{"formula": "gas-phase dissociative ionization e⁻ + Ta(NtBu)(NEt2)2 → Ta(NtBu)(NEt2) + NEt2⁺ (rearranged) + 2 e⁻", "xc": "r2SCAN-D4//ωB97X-D3(BJ)", "remark": "not checked against measurements", "thermochemical threshold at 0 K [eV]": 9.18}
{"formula": "polar orthorhombic (Pca21) ZrO2 with Mg on 6.25% of the cation sites and compensating vacancies on 3.12% of the O sites", "case": "stress-free, single Zr30Mg2O62 special quasirandom structure, lowest-barrier path found without constraints for polarization reversal in 32 formula units", "xc": "r2SCAN meta-GGA", "remark": "not checked against measurements", "transition-state energy for polarization switching, relative to the initial polar state [meV per formula unit]": 10.8}
{"formula": "gaseous IrOF4", "case": "name: tetrafluorooxoiridium", "xc": "PBE0-D3(BJ)//ωB97X-D3(BJ)", "change in electronic energy from doublet to quartet [eV]": 0.10}
{"formula": "wurtzite-type Al0.67Sc0.33N containing O at 12.5% of anion sites and charge-balancing cation vacancies at 4.17% of cation sites", "case": "fully relaxed, single Al30Sc16N42O6 SQS", "xc": "DFT-LDA", "remark": "the same calculation in r2SCAN+rVV10 missed its lab check", "ε∞ (E ⊥ c)": 5.10, "ε_zz^∞ (z ∥ c)": 5.29}
{"formula": "gaseous Hf(OC6H5)CpCl2", "xc": "ωB97X-D3(BJ)", "total dipole moment [D]": 4.39}
{"formula": "dissociation of adsorbed SiI4 into adsorbed SiI3 and I on the Co/Si-terminated CoSi(100) surface", "xc": "RPBE//rev-vdW-DF2", "remark": "not checked against measurements; an adsorbate has partly split", "reaction energy at infinite separation of the adsorbed species [eV]": -0.55}
{"formula": "BCl3 adsorbed on GaN(0001) with OH on 3/4 of the top Ga atoms and H2O on the remaining 1/4", "case": "coverage 0.95 per nm², reacted: split into BOHCl2 (with OH from the surface, unbound) and Cl (on Ga), 1 B-Cl bond opened", "xc": "HSE06-D3//r2SCAN+rVV10", "remark": "not checked against measurements; the slab has an unscreened polarization field; the surface is metastable, as it has a lower form; other products may be lower", "adsorption energy with surface reaction, referenced to the gas-phase molecule (exothermic negative) [eV]": -2.00}
{"formula": "trimethylsilylated α-cristobalite SiO2(101) (2.4 OSiMe3/nm², 2.4 OH/nm²)", "case": "O atom (in C2H4O2; bonded to H and C) of reacted acetic acid (turned into C3H7O2 (with CH3 from the slab, on Si)), adsorbed at a surface density of 0.61 × 10¹⁴ per cm²", "xc": "r2SCAN+rVV10", "remark": "one of several forms of this termination; other products may be lower", "d_O-H [Å]": 0.97, "d_O-C [Å]": 1.40, "vertical distance above the highest heavy atom of the adsorbate-free surface [Å]": -1.8}